At the r²SCAN+rVV10 level, a polar o-phase (Pca21) HfO2 (111) film with 5 layers of metal ions and vacuum on both sides (polarization axis c, -1.5% applied biaxial strain, adsorbate-free) (remark: not checked against measurements) shows a normal stress along the film's 7.00 Å in-plane cell edge for bulk material under identical strain (compression negative) of -6.48 GPa, an in-plane stress perpendicular to the 7.00 Å cell edge in the bulk crystal at the same strain (tensile positive) of -7.35 GPa and a bulk shear stress magnitude τ at the same strain (in-plane, along the 7.00 Å cell edge) of 0.57 GPa.